DFT results

1. FeTe2O5Br (P21/c): HSE06+D3 (remark: D3 may have made this false) magnetization M 0.0 μB/atom
2. EuIr2Si2 (I4/mmm, No. 139): r2SCAN+D4 (remark: in its own antiferromagnetic order) magnetization M 0.0 μB/atom
3. CaFe4Sb12 skutterudite: revTPSS magnetization M 0.1 μB/atom
4. La4Ni3O10 (Cmce, No. 64): r2SCANh magnetization M 0.2 μB/atom
5. cubic Cr2NiO4: vdW-DF3-opt2 magnetization M 0.1 μB/atom [observed: saturation moment per atom = 0.0471 μB (spinel, 4 K)]
6. Cl3Zr (P6_3/mcm, No. 193): DFT-LDA magnetization M 0.0 μB/atom
7. Heusler Ni2VSn (Fm-3m): RPBE (remark: in its own antiferromagnetic order) magnetization M 0.0 μB/atom
8. fluorite O2Tb (Fm-3m, No. 225), 4f electrons in the valence: PBE+U (remark: in its own antiferromagnetic order) magnetization M 0.0 μB/atom